Simulation summary

RPBE run on Σ3 (111)[1-10] symmetric tilt grain boundary of CsCl-structured NiAl with substitutional Ta on Ni sites, segregant areal density 1.76 nm^-2 (remark: not checked against measurements) finished: ΔE_seg, most stable site, referenced to the like site in bulk NiAl (negative for binding) = -0.61 eV